Simulation summary

Compound & Space group & Case & Method & Result \\
\hline
Ba$_{2}$SrWO$_{6}$ & R$\bar{3}$, No. 148 & ε_[0001] = +0.5%, uniaxial & MACE-MPA-0 (machine-learned potential) & mean atomic volume 16.6 Å^3/atom \\
ScAg2 & I4/mmm & - & revTPSS & electronic density of states near the Fermi level (within about 0.2 eV) 0.394 states/eV per atom; average band velocity magnitude at E$_{F}$ 5.257 10⁵ m/s \\